Computed values

PbCdSnTe3 (space group P3m1), +3.6% biaxial strain in the (0001) plane, other dimensions held by HSE -> calculated smallest direct gap 1.132 eV
CdH2F4 (space group Fddd) by LDA -> calculated smallest direct gap 4.384 eV
InAlS3 (space group #161), +2% biaxial strain in the (0001) plane, other dimensions held by GW (G₀W₀@PBE) -> calculated smallest direct gap 2.323 eV
ordered In0.75Ga0.25N (space group #166), at 5 GPa by HSE -> calculated smallest direct gap 1.749 eV